crystal, symmetry, case, functional, remark, result, experiment
NbPt6Ga, P4/mmm, -, MACE-MPA-0 (machine-learned potential), -, lowest optical phonon at the zone centre (negative if imaginary) 73.77 cm⁻¹, -
Pd3FeAg2, P4/mmm, -, HSE12, doubtful: it relaxed to a cell whose proportions differ from the given one's by over 8%, density of states within about 0.4 eV of the Fermi level 0.265 states/eV per atom; spin polarisation near the Fermi level -24.82 %; largest spin moment on one atom 3.817 μB, -
Cu3VS3Te, R3m, -, MS-B86bl, -, formation energy -0.45 eV/atom, -
InGa3P3Sb, R3m, -0.5% equibiaxial strain in (0001), r²SCAN, -, "energy relative to the unstrained cell 0.586 meV/atom; mean in-plane stress, positive in tension -0.798 GPa", -
MgYPt2Al2, P-3m1, -, r²SCAN+rVV10, -, volume 18.0 Å³/atom, -
BaRaCaSeO6, F-43m, -, GGA-PBEsol, -, computed band gap 2.20 eV, -
NaScO2, I-42d, -, PET-OMat-S (machine-learned potential), -, lowest optical phonon at the zone centre (negative if imaginary) 169.9 cm⁻¹, -
Hf2NiGa, P4/mmm, -, GGA-PBEsol, -, lowest optical phonon at the zone centre (negative if imaginary) 80.99 cm⁻¹; resistivity from phonons at 300 K (in the basal plane) 50.65 μΩ cm; resistivity from phonons at 300 K (along c) 38.67 μΩ cm; electron-phonon coupling constant λ 0.764; electrons' mean free path at 300 K 2.778 nm, -
Al2NP, R3m, -, HSE06+D3(BJ), -, volume 14.5 Å³/atom, -
ZrTiN2, C2/m, -, HSE06, -, density of states within about 0.4 eV of the Fermi level 0.347 states/eV per atom; highest zone-centre vibration of the computed cell 630.8 cm⁻¹, -
Ta2O5, Cmmm, +2.4% biaxial strain in the (010) plane, r²SCAN, -, lowest optical phonon at the zone centre (negative if imaginary) -248.8 cm⁻¹; mean electronic relative permittivity 5.033; long-wavelength refractive index (mean over directions) 2.244, "unstrained Ta2O5 (phase not stated): electronic permittivity = 4.84 (refractive index squared), refractive index = 2.28 (at 400 nm)"
Ba2AuCuP2, P-6m2, -, PET-OMat-S (machine-learned potential), -, formation energy -0.80 eV/atom, -